With r2SCAN on HSE06 geometries, we obtain for a pair made of a Ge-on-Al substitution and a Ca-on-Al substitution in sapphire (Al2O3) (charge +1, spin 1/2, about C1 symmetry, nucleus: Al with 6 O at 1.80 to 2.01 Å, 1.99 Å from the atom with the most spin) (remark: the isotropic part lacks core polarization) a ²⁷Al Fermi contact coupling A_iso of -13.3 MHz and a ²⁷Al anisotropic hyperfine constant b (A∥ = a + 2b) of 0.59 MHz.

With ωB97X-D3(BJ), we obtain for the product-side complex along the gas-phase abstraction path from MoF6 + GeH3 to MoF5 + GeH3F (spin multiplicity 2) a relative entropy at 298 K and 1 bar (vs. separated reactants) of -114.0 J/(mol K), a sum of Hirshfeld charges on the atoms of the first reactant of -0.37 e and an α minus β electron population on the first reactant's atoms of 1.00.

With DFT (r2SCAN), we obtain for cleavage through a sheet of interstitial N in the (111) plane of Ir (Fm-3m) (3.91 N per nm² or 1 per 4 primitive cells of the plane, neutral cell, cut between atomic planes 2.22 Å apart) a tensile stress across the cleavage plane when rigidly opened by 0.25 Å of 34.6 GPa, a tensile stress across the cleavage plane when rigidly opened by 0.37 Å of 37.3 GPa, a tensile stress across the cleavage plane when rigidly opened by 0.45 Å of 36.6 GPa, a tensile stress across the cleavage plane when rigidly opened by 0.65 Å of 30.4 GPa, a tensile stress across the cleavage plane when rigidly opened by 0.9 Å of 21.1 GPa and a tensile stress across the cleavage plane when rigidly opened by 1.4 Å of 8.96 GPa.

Calculations on the formation of HCl and Si(OH)2(SiH3)(OSiH3) from HOCl and Si(OH)2(SiH3)2 in aqueous solution (undissociated solutes at 1 mol L⁻¹ in pure water, no explicit solvent molecules) with ωB97M-V/C-PCM//B3LYP-D4 (remark: checked against only a few measurements) yield a ΔG of reaction (25 °C) of -466.6 kJ mol⁻¹.

Calculations on phosphorus-doped γ-InSe, R3m, with P substituting for 2% of the Se atoms (3.4×10²⁰ /cm³) (bulk layered crystal, periodic neutral dopants, site beside 3 In (lower half of its layer, along z), undoped r2SCAN+rVV10 lattice, site symmetry 3m, no SOC) with r2SCAN on r2SCAN+rVV10 geometries (remark: not checked against measurements; another form is close in energy, and other methods may prefer it) yield an εv − εF of 0.211 eV and an E_CBM − EF of 0.970 eV.

Calculations on an O vacancy with added H near the interface of SiO2 on the polar faces of 4H-SiC (model 3) (0.8 Å into the amorphous SiO2 from interface 1, the Si face, (0001), of 4H-SiC against SiO2) with HISS (remark: one site in one model; not checked against measurements) yield a reaction energy ΔE for passivation with H2 molecules as the atom reservoir (ΔE < 0 if exothermic, EF at midgap in 4H-SiC) of 0.54 eV.

Calculations on Cl_O in amorphous In-Ga-Zn-O (In:Ga:Zn = 10:1:1) (O site with d(O–Ga) = 1.86 Å and d(O–In) = 2.18, 2.24, 2.28 Å in the defect-free cell) with hybrid DFT (HSE06) (remark: a learned potential made the glass; not checked against measurements; one site in one model; includes a lasting rearrangement of the glass) yield a Fermi level, counted upwards from the conduction band minimum, at which the ion takes two electrons and parts into a neutral O vacancy and a distant ion (charge +1) of 0.67 eV.

Calculations on O-vacancy defect near the interface of an amorphous HfO2 film on amorphous SiO2 (model #2) (5.3 Å into the amorphous SiO2 from interface 1, total charge 0, reaction: Si-Si + H2 → Si-H + H-Si) with HISS (remark: one path at one site in one model; not checked against measurements) yield a ΔEIS vs. neutral site + H2(g) of 0.08 eV, a saddle-point energy relative to the neutral site and H2 at infinite separation of 2.06 eV and an EFS − E(site⁰) − E(H2, gas) of -1.20 eV.

With G0W0@r2SCAN + r2SCAN relaxation energies, we obtain for a Mg-on-La substitution in C-type La2O3 (site 8a, first coordination shell 6 × O, average site–O distance 2.45 Å) (remark: r2SCAN misplaces the host's 4f levels; the host's gap may be too narrow; the carriers probably lie mostly on the host's atoms; not converged with the cell's size; not checked against measurements) a (+/−) CTL above the VBM of 1.22 eV.

Calculations on an O vacancy holding one H in amorphous In2O3 (in cells of 150 atoms) (mean over sites) with HISS (remark: a learned potential made the glass; not checked against measurements; leaves out sites that trap nothing, so probably too deep for the whole film; some of its traps are shallow in r2SCAN, and may ionise in a larger cell) yield a (+/−) CTL below the CBM of -1.05 eV and an EC − ε(+1/-1) after any downhill hop in each charge state of -1.16 eV.

Calculations on the short-circuited TaN(111)/Pca2_1-Hf0.5Zr0.5O2(001)/TaN(111) heterostructure with each electrode terminated by its Ta plane (8 cation planes thick, ordered alloy, rock-salt TaN strained to fit the film, abrupt single-domain model, polarization counted from cubic fluorite, with 1/2 H added for each outermost cation at its top interface) with LDA on r2SCAN+rVV10 geometries (remark: not checked against measurements; an electrode reconstructed) yield a ferroelectric modulation of the two-interface mean electron barrier (P↑ minus P↓) of -0.31 eV and a [E(P↑) − E(P↓)]/A of -0.16 J/m^2.

Calculations on the step H2O* + Br* → HBr* + OH* on Mo(321) with a preadsorbed Br coverage of 6.3 nm⁻² (cell cross-section 1.11 nm^2) with rev-vdW-DF2 (remark: this method missed its lab check on clean surfaces' barriers; the saddle has no imaginary mode on a rigid slab; the saddle is mainly another motion than the bond's breaking) yield an Ea relative to separately adsorbed reactants of 0.87 eV and an ETS − E(separately adsorbed products) of 0.19 eV.

With optB88-vdW//rev-vdW-DF2, we obtain for N2H4 adsorbed on Rh(211) precovered with 1.7 hfac per nm² (1.78 nm² cell, hfac: hexafluoroacetylacetonate) (remark: the same calculation in rev-vdW-DF2 missed its lab check on clean surfaces; the layer rearranges into a higher form than its reference, and a lower one may exist; the layer has a lower arrangement that the search missed; the search may have missed a lower arrangement of the layer; the clean surface's cell may differ in width) a ΔE_ads relative to the clean surface (positive = weaker adsorption) of -0.66 eV.

With r2SCAN+rVV10, we obtain for a free-standing (111) slab of nonpolar orthorhombic (Pbcn) Hf0.5Zr0.5O2 with 2 cation layers (Miller indices referred to a 4.9 × 5.7 × 5.2 Å cell, alternating Hf and Zr planes, clean surface) (remark: not checked against measurements; it may have no barrier to the lower form; only metastable) an average metal–oxygen bond distance for O bonded to 2 cations on the side with the higher vacuum level of 1.99 Å, a mean Bader charge on O atoms coordinated to 2 cations on the higher-vacuum-level face of -1.27 e, an average metal–oxygen bond distance for O bonded to 3 cations on the side with the higher vacuum level of 2.13 Å and a mean Bader charge on O atoms coordinated to 3 cations on the higher-vacuum-level face of -1.34 e.

Calculations on an O atom (bonded to 2 Ga and 1 Zn; 3.68 Å from the defect) at interstitial H (charge +1; as a hydroxyl; nearest metals Ga at 2.3 Å, Zn at 2.3 Å, Ga at 2.4 Å, Ga at 2.5 Å and In at 2.8 Å) in amorphous InGaZnO_x (In/Ga/Zn molar ratio 1/4/1) with HSE06 on r2SCAN geometries (remark: such values missed their lab check; a learned potential made the glass) yield a C_Q (e²qQ/h) of ¹⁷O of 5.91 MHz.

With r2SCAN+rVV10, we obtain for a wurtzite Zn0.67Mg0.33O(0001) capacitor with W-terminated WN(0001) electrodes under short-circuit boundary conditions (8 cation planes thick, ordered alloy with zigzag chains of the rarer cation, NiAs-type WN strained to fit the film, single domain, at the interface that the polarization points toward) (remark: not checked against measurements; an interface reacted; the film reconstructed here) an interfacial O–W contact density (O in the film, W in the electrode) of 11.0 per nm², a closest O(film)···W(electrode) contact of 2.09 Å, an average O(film)–W(electrode) contact distance of 2.12 Å, an interfacial Zn–W contact density (Zn in the film, W in the electrode) of 22.0 per nm², a closest Zn(film)···W(electrode) contact of 2.62 Å and an average Zn(film)–W(electrode) contact distance of 2.87 Å.